Relaxed structures from a DFT study of an O vacancy holding one H in amorphous Sn-Zn oxide (Sn:Zn = 1:1)

They can include metastable forms and reference structures, such as a clean host or a free molecule. Learned potentials proposed many of the starting structures, and made any amorphous part.

A periodic cell (HO92Sn31Zn31, charge +1), relaxed in HSE06:
155
Lattice="12.3863 0 0 0 12.3863 0 0 0 12.3863" pbc="T T T"
O 3.673 10.056 0.012
Zn 10.257 1.698 0.057
O 6.669 1.286 0.151
O 1.665 11.438 0.43
Zn 3.055 0.979 0.509
Zn 0.121 0.216 0.619
O 1.751 5.028 0.603
Sn 7.969 7.79 0.603
O 8.786 5.956 0.749
Zn 1.72 7.202 0.846
O 9.007 0.423 0.899
Zn 7.523 4.453 0.897
O 5.995 8.611 0.867
O 8.443 9.874 0.865
Zn 3.513 4.107 1.112
O 6.052 5.796 1.052
Sn 0.735 3.305 1.217
O 10.853 8.232 1.403
O 11.712 1.915 1.565
Sn 10.333 10.207 1.562
Sn 4.688 7.24 1.74
O 11.128 4.999 1.767
O 2.708 2.482 1.867
O 2.997 8.362 1.937
Sn 2.986 10.431 1.876
O 6.785 11.644 1.936
O 3.857 12.209 1.916
Sn 7.629 1.385 2.048
O 11.462 11.715 2.045
O 8.131 3.294 2.259
O 3.723 5.54 2.41
Zn 6.756 9.691 2.445
O 0.897 6.97 2.589
O 7.771 7.997 2.625
Zn 9.712 4.217 2.903
Sn 11.313 6.816 2.853
Zn 10.805 0.838 3.08
O 6.005 1.526 3.222
O 1.006 3.865 3.223
O 4.805 10.025 3.267
O 1.644 10.553 3.327
Sn 5.247 12.053 3.35
Zn 1.954 5.575 3.396
O 9.619 10.005 3.451
O 8.838 0.807 3.617
Zn 2.794 1.967 3.722
O 9.538 6.161 3.695
O 5.325 7.336 3.655
Zn 1.443 8.621 3.745
O 10.551 2.732 3.999
Zn 4.741 5.291 4.081
Sn 7.609 6.807 4.215
O 11.874 8.393 4.166
Zn 8.493 11.386 4.193
O 6.586 5.158 4.54
Zn 0.96 11.882 4.538
O 3.724 0.31 4.559
O 11.885 5.58 4.571
O 6.641 11.274 4.622
O 4.134 3.287 4.663
O 1.028 1.658 4.845
Sn 12.2 3.51 4.789
O 11.402 11.79 4.907
Zn 8.921 2.171 5.029
Zn 5.78 2.256 5.019
O 2.921 8.447 4.951
Sn 4.874 8.805 5.024
O 2.904 5.626 5.149
Sn 10.716 9.654 5.14
O 6.912 8.301 5.456
O 7.371 2.84 5.925
O 8.543 5.942 6.036
Sn 10.583 6.099 6.009
O 9.173 10.794 6.019
Sn 3.108 3.936 6.222
O 9.985 8.041 6.174
O 10.745 4.016 6.287
Zn 2.711 7.205 6.417
O 4.731 10.391 6.41
O 5.653 0.866 6.519
O 1.054 3.623 6.519
Zn 6.802 11.364 6.504
O 1.748 11.946 6.513
Sn 3.876 12.345 6.528
O 9.202 1.261 6.84
Sn 7.04 4.706 6.776
Sn 10.553 12.074 6.778
O 3.149 1.966 6.92
Sn 1.209 1.484 6.995
O 4.503 7.841 7.027
Zn 8.119 8.011 6.985
O 11.649 10.181 6.957
O 11.655 1.367 7.121
O 12.083 6.317 7.374
Zn 7.149 1.466 7.66
O 2.013 8.849 7.688
Sn 10.263 2.796 7.801
O 2.818 5.091 7.779
Zn 1.016 10.572 7.847
O 8.561 3.903 8.146
Sn 3.929 9.519 8.202
O 7.356 11.832 8.227
Sn 0.787 4.901 8.332
O 7.42 6.579 8.306
Zn 5.53 6.99 8.437
O 3.688 11.617 8.416
H 4.933 2.554 8.519
Zn 10.354 9.619 8.463
Zn 0.558 7.866 8.671
O 10.399 11.617 8.729
O 8.57 8.895 8.758
O 11.806 3.516 8.922
O 1.398 1.283 9.024
O 4.396 2.579 9.314
O 5.615 8.921 9.264
Zn 8.818 0.312 9.399
Zn 7.303 10.357 9.537
Zn 3.216 0.777 9.604
O 9.717 2.027 9.584
Zn 3.51 4.362 9.577
O 1.234 6.363 9.596
O 11.431 8.537 9.617
O 7.018 2.042 9.659
O 4.889 5.668 9.651
O 0.847 10.888 9.819
Sn 8.463 7.167 9.879
O 1.695 3.87 9.962
Sn 8.428 3.509 10.146
O 3.287 9.242 10.098
O 9.349 5.396 10.345
Zn 11.398 11.486 10.43
Sn 0.391 2.353 10.461
O 8.624 11.45 10.774
Sn 5.571 2.259 11.114
O 11.588 0.858 11.242
Zn 0.992 5.389 11.234
O 6.889 7.229 11.189
O 4.128 0.894 11.283
O 6.864 4.082 11.332
Sn 4.997 8.982 11.326
Sn 1.935 10.136 11.284
O 6.248 10.53 11.254
O 9.333 8.05 11.447
Sn 5.494 5.648 11.498
Sn 11.376 8.358 11.614
O 11.991 3.777 11.805
O 4.415 3.869 11.818
O 11.729 6.428 11.777
O 9.306 3.343 12.024
O 4.179 7.155 12.046
O 1.012 8.518 11.985
O 11.148 10.301 12.039
O 1.441 1.938 12.145
Sn 10.382 5.069 12.204
Sn 7.53 11.611 12.37
